Within MACE-MPA-0 (machine-learned potential), tetragonal Cu₂SiTe₄ in #121 (remark: without LO-TO splitting) is found to have a highest zone-center phonon of 312 cm⁻¹. Within SevenNet-l3i5 (machine-learned potential), WNbPt2 in Cmmm (remark: without LO-TO splitting) is found to have a highest zone-center phonon of 196 cm⁻¹. tetragonal CaAu₄Bi₄ in #87 was studied in r²SCAN (remark: without LO-TO splitting), where its highest zone-center phonon equals 181 cm⁻¹. Within MACE-MPA-0 (machine-learned potential), monoclinic Co₄PtNi₃ in #12 (remark: without LO-TO splitting) is found to have a highest zone-center phonon of 281 cm⁻¹. MgMoO4 in C2/c was studied in r²SCAN+rVV10 (remark: without LO-TO splitting), where its highest zone-center phonon equals 938 cm⁻¹. Within SevenNet-0 (machine-learned potential), orthorhombic In₃BiO₇ in #63 (remark: without LO-TO splitting) is found to have a highest zone-center phonon of 701 cm⁻¹. Within Stillinger-Weber (force field), tetragonal Cd₃Zn₂S₃Te₂ in #119 (remark: without LO-TO splitting) is found to have a highest zone-center phonon of 411 cm⁻¹. Within BEEF-vdW, tetragonal TaRuCo₂ in #123 (remark: without LO-TO splitting) is found to have a highest zone-center phonon of 236 cm⁻¹. Within MACE-MPA-0 (machine-learned potential), rhombohedral Pb₃ZnSnS₅ in #160 (remark: without LO-TO splitting) is found to have a highest zone-center phonon of 250 cm⁻¹. monoclinic SnAu₂SbBi₂ in #8 was studied in PET-OMAD-S (machine-learned potential) (remark: doubtful; without LO-TO splitting), where its highest zone-center phonon equals 129 cm⁻¹. Within PET-OMat-S (machine-learned potential), TiAl8 in I4/mmm (remark: without LO-TO splitting) is found to have a highest zone-center phonon of 283 cm⁻¹. tetragonal Hf₂Co in #140 was studied in PBEsol (remark: without LO-TO splitting), where its highest zone-center phonon equals 227 cm⁻¹.